Calculated properties

Compound, Space group, System, Functional, K0 [GPa], experimental value
BMnV, #63, -, PBE, 250, -
TiWMoB6, R3m, -, r2SCAN, 301, -
CdTe2, #205, -, r2SCAN, 43, -
Lu2Ni2In, P4/mbm, -, r2SCAN, 98, -
MnPTi, #62, -, r2SCAN, 165, -
Be4NbSY2, #187, -, r2SCAN, 101, -
BeAl2O4, Fd-3m, -, r2SCAN, 226, "BeAl2O4 (chrysoberyl): bulk modulus 242 GPa (single crystal, isothermal, K' assumed 4, diamond anvil cell XRD)"
Al3C4Er2, #194, -, r2SCAN, 164, -
SmFe2SiC, Cmcm, no spin, PBE, 169, -
Al3Hf2Ni, #166, -, r2SCAN, 141, -
HgPtS2, #14, -, r2SCAN, 56, -
K3O10Sc3Zr2, #8, -, r2SCAN+rVV10, 82, -